Q: What does rev-vdW-DF2 give for the surface reaction BH₃(ads) + F(ads) → BH₂(ads) + HF(ads) on Mo(111) (remark: not checked against measurements)?
A: The reaction energy (each species adsorbed separately) is 1.27 eV.

Task: estimate the CCSD(T)//ωB97X-D3(BJ) result for the electron-induced heterolytic dissociation CH₂FCF₂ → CF₂⁻ + CH₂F⁺ in the gas phase (parent molecule: 1,1,2-trifluoroethyl radical) (remark: not checked against measurements).
Answer: thermochemical threshold energy at 0 K 11.19 eV